Simulation summary

r²SCAN predicts that L10 CdPd (wavelength: 633, thickness: 10) has a yellowness b* of 5, a chroma C* of 6, a share of sunlight that a flat surface absorbs of 31 %, a transmittance of daylight through a film 10 nm thick of 39 %, a width of the hyperbolic range of photon energy of 0.00 eV and a contrast of the reflectance between polarisations at 633 nm of 19 points.